{"formula": "Pt", "sg": "Fm-3m", "case": "at 1.5 GPa", "xc": "GGA-PBEsol", "resistivity at 300 K [μΩ cm]": 8.0, "observed": "Pt (Fm-3m) at ambient pressure: resistivity 9.81 μΩ cm (273 K, bulk metal)"}
{"formula": "IrAg", "sg": "P6̄m2", "case": "constrained to the IrCu lattice", "xc": "GGA-PBEsol", "remark": "doubtful", "resistivity at 300 K [μΩ cm]": 12.9}